Formula  System  Theory  Remark  Shortest Hf–O bond length [Å]  Largest bonded Hf–O distance [Å]  Distance from surface Hf to the bonded F atom of the adsorbate [Å]
hydroxylated (1̄11) surface of monoclinic HfO₂ (2.3 terminal OH/nm², 2.3 bridging OH/nm², 2.3 H₂O/nm²)  surface Hf atom (bonded to 7 O, and to F of the adsorbate; 2.4 Å below the adsorbate-free surface's top heavy atom) beside reacted F2 (split into 2 × F (on Hf)), adsorbate coverage of 0.76 per nm²  r²SCAN+rVV10  other products may be lower  2.02  2.61  2.09